Calculated properties

[HISS] V_O with added N near the a-HfO2/a-Al2O3 interface, 0.1 Å into the amorphous Al2O3 from interface 1 (remark: one site in one model; not checked against measurements): detachment energy of nitrogen as a free atom, with the charge state staying at 0 = 6.63 eV
[r2SCAN+rVV10//rev-vdW-DF2] H atom transfer from adsorbed CH3N(CH3)CH2CH2NCH3 to the Al-terminated NiAl(100) surface, leaving CH3N(CH3)CH2CH2NCH2* (remark: the same calculation in rev-vdW-DF2 missed its lab check; the barrier may be too low, as DFT didn't follow the whole path): transition-state energy relative to the adsorbed reactant = 1.03 eV